Computed values

We ran r²SCAN+rVV10 on a-Al0.51Ba0.39Hf0.1O1.35 (remark: a learned potential made the glass) and found that its density is 4.721 g/cm³, its Young's modulus is 68.2 GPa, its mean coordination of the cations is 5.34, its mean bond length is 2.316 Å and its formation energy is -3.28 eV/atom.

We ran r²SCAN+rVV10 on a-Si0.6B0.4O1.8 (remark: a learned potential made the glass) and found that its density is 2.104 g/cm³, its Young's modulus is 44.2 GPa, its mean coordination of the cations is 3.60, its mean bond length is 1.536 Å and its formation energy is -2.80 eV/atom.

We ran r²SCAN+rVV10 on a-Ge0.42Se0.34Sb0.24 (remark: a learned potential made the glass) and found that its density is 5.234 g/cm³, its Young's modulus is 35.6 GPa, its mean coordination is 3.15, its mean bond length is 2.574 Å and its formation energy is -0.0249 eV/atom.

When amorphous lanthanum aluminum hafnium oxynitride (La0.47Al0.28Hf0.25O0.746N0.586) is calculated with r²SCAN+rVV10 (remark: a learned potential made the glass), the density is 6.502 g/cm³, the Young's modulus is 101 GPa, the mean coordination of the cations is 5.48, the mean bond length is 2.285 Å and the formation energy is -2.64 eV/atom.

We ran r²SCAN+rVV10 on a-Al0.63Hf0.3Ti0.07O1.69 (remark: a learned potential made the glass) and found that its density is 5.440 g/cm³, its Young's modulus is 157 GPa, its mean coordination of the cations is 5.20, its mean bond length is 1.927 Å and its formation energy is -3.38 eV/atom.

We ran r²SCAN+rVV10 on a-Nb0.75Hf0.25O2.38 (remark: a learned potential made the glass) and found that its density is 5.136 g/cm³, its Young's modulus is 78.2 GPa, its mean coordination of the cations is 5.82, its mean bond length is 2.003 Å and its formation energy is -3.03 eV/atom.

We ran r²SCAN+rVV10 on a-Si0.61Sr0.2Al0.19O1.7 (remark: a learned potential made the glass) and found that its density is 2.847 g/cm³, its Young's modulus is 64.4 GPa, its mean coordination of the cations is 4.55, its mean bond length is 1.941 Å and its formation energy is -3.12 eV/atom.

We ran r²SCAN+rVV10 on a-Al0.7P0.3O1.8 (remark: a learned potential made the glass) and found that its density is 2.866 g/cm³, its Young's modulus is 107 GPa, its mean coordination of the cations is 4.38, its mean bond length is 1.724 Å and its formation energy is -2.95 eV/atom.

When amorphous In50Zn28Sn22 oxide is calculated with r²SCAN+rVV10 (remark: a learned potential made the glass), the density is 6.550 g/cm³, the Young's modulus is 103 GPa, the mean coordination of the cations is 5.31, the mean bond length is 2.103 Å and the formation energy is -1.72 eV/atom.

We ran r²SCAN+rVV10 on amorphous silicon aluminum oxynitride (Si0.88Al0.12O0.496N0.963) (remark: a learned potential made the glass) and found that its density is 2.950 g/cm³, its Young's modulus is 206 GPa, its mean coordination of the cations is 4.04, its mean bond length is 1.730 Å and its formation energy is -1.67 eV/atom.

We ran r²SCAN+rVV10 on amorphous zirconium hafnium yttrium aluminum oxynitride (Zr0.41Hf0.23Y0.2Al0.16O1.007N0.542) (remark: a learned potential made the glass) and found that its density is 6.320 g/cm³, its Young's modulus is 144 GPa, its mean coordination of the cations is 5.83, its mean bond length is 2.147 Å and its formation energy is -2.91 eV/atom.

When a-Se0.75Ag0.18Sb0.07 is calculated with r²SCAN+rVV10 (remark: a learned potential made the glass), the density is 5.465 g/cm³, the Young's modulus is 22.7 GPa, the mean bond length is 2.595 Å and the formation energy is 0.0185 eV/atom.

When amorphous Hf91La9 oxynitride with 50% N is calculated with r²SCAN+rVV10 (remark: a learned potential made the glass), the density is 9.835 g/cm³, the Young's modulus is 158 GPa, the mean coordination of the cations is 6.02, the mean bond length is 2.182 Å and the formation energy is -2.69 eV/atom.

When amorphous Nb57La43 oxide is calculated with r²SCAN+rVV10 (remark: a learned potential made the glass), the density is 5.291 g/cm³, the Young's modulus is 70.6 GPa, the mean coordination of the cations is 6.41, the mean bond length is 2.238 Å and the formation energy is -3.27 eV/atom.

When amorphous Zr0.73Si0.2Ni0.07 alloy is calculated with DFT-r2SCAN (remark: a learned potential made the glass), the density is 6.226 g/cm³, the mean coordination is 12.1, the mean bond length is 3.079 Å and the formation energy is -0.357 eV/atom.

When amorphous Si59Al35Ti6 oxide is calculated with a learned potential, the density is 2.404 g/cm³, the number density is 70.41 atoms/nm³ and the mean coordination of the cations is 4.104.